First-principles data

Formula; Symmetry; System; Method; Remark; Result
4H-SiC; -; Al_Si-F_i, 4H polytype, charge 0, Cs symmetry, local vibrational mode: the 2nd highest of 4, mostly of atoms other than the defect's F and Al, in a phonon gap; r2SCAN; its lab check passed, but had no case like this; "harmonic wavenumber 706 cm-1; harmonic wavenumber (¹³C in place of ¹²C at a C 2.36 Å from the defect's Al) 691 cm-1"
Br-adatom-covered ε-TaN(10-11) (N-terminated); -; cell cross-section 1.12 nm^2; RPBE//rev-vdW-DF2; not checked against measurements; "mean formation energy per adsorbate (7.1 per nm², against Br2(g)) -1.82 eV; mean formation energy per adsorbate (8.0 per nm², against Br2(g)) -1.55 eV"
Si3Ge (P-4m2) with Ga on 1.04% of the Si sites (3.8×10²⁰ cm⁻³); -; ordered alloy, periodic array of neutral dopants, site beside 2 Si and 2 Ge, at the undoped r2SCAN lattice, site symmetry mm2, no spin-orbit coupling; TASK on r²SCAN geometries; "not checked against measurements; another form is close in energy, and other methods may prefer it"; "shift of the valence band edge on doping (aligned at the host's cores) 0.082 eV; spectral weight kept by the valence band edge 95 %; share of the valence band edge on Ga 2.9 %; shift of the conduction band edge on doping (aligned at the host's cores) 0.032 eV; spectral weight kept by the conduction band edge 99 %; share of the conduction band edge on Ga 0.5 %"
CuHfSiAs; P4/nmm; r2SCAN lattice parameters and atomic positions; PBEsol + Boltzmann transport with a constant mean free path; "the same calculation in r2SCAN missed its lab check; so anisotropic that a polycrystal's value can lie far from the mean"; "apparent carrier density from the size of the mean Hall coefficient at 295 K 0.945 ×10²² cm⁻³; Hall mobility at 295 K per nm of mean free path 2.31 cm²/(V s)"